Crystal, Symmetry, Theory, Result
C20H12N2O8, P-1, r2SCAN+rVV10, H–O nearest-neighbor distance 1.03 Å; H–N nearest-neighbor distance 1.06 Å; C–H nearest-neighbor distance 1.08 Å; C–C nearest-neighbor distance 1.21 Å; C–O nearest-neighbor distance 1.22 Å
Y3Ni2Ga9, Immm, r2SCAN, Y 4d contribution to N(EF) in states per eV per Y atom 0.56; Ni 3d contribution to N(EF) in states per eV per Ni atom 0.34; Ga 4s contribution to N(EF) in states per eV per Ga atom 0.032; Ga 4p contribution to N(EF) in states per eV per Ga atom 0.16
B₂MnRh₅Sc₂, P4/mbm, r2SCAN, density of states at the Fermi energy 0.36 per eV per atom
BiLa₃Se₆, Cmc2₁, r2SCAN+rVV10, average QTAIM charge of La 1.86 e; average QTAIM charge of Bi 1.09 e; average QTAIM charge of Se -1.11 e